First-principles data

[DFT-PBE] LiZn4Sb3 (R-3m): average volume per atom = 23.6 Å3/atom
[DFT-r2SCAN] AlB3O6 (P-1): average volume per atom = 9.5 Å3/atom
[DFT-r2SCAN] TiCo2Ni (P4/mmm): mass per unit volume = 8.06 g/cm3, energy relative to competing phases = 20 meV atom⁻¹, E_coh per atom = 4.97 eV per atom, density of states at the Fermi level = 0.53 per eV per atom
[r²SCANh] BaSbO3 (Fm-3m): average volume per atom = 15.2 Å3/atom